DFT results

We ran LAK on r2SCAN geometries on an O atom (neighbours Ga at 1.83 Å (which has 3 O), Zn at 1.99 Å (3 O), In at 2.13 Å (5 O); 2.75 Å from the defect) at an O vacancy holding one H (charge -1; as H on metal; the missing O was bonded to 1 In, 2 Ga and 1 Zn; nearest metals Ga at 1.9 Å, Ga at 2.2 Å, In at 2.3 Å, Ga at 2.9 Å and Zn at 3.0 Å) in amorphous InGaZnO4 of low density (4.75 g/cm³) (remark: such values missed their lab check; a learned potential made the glass; metals trap two of the electrons, and in HSE06 such forms are almost never as stable as charge +1) and found that its quadrupole coupling C_Q of ¹⁷O is 4.21 MHz and its field-gradient asymmetry η is 0.18.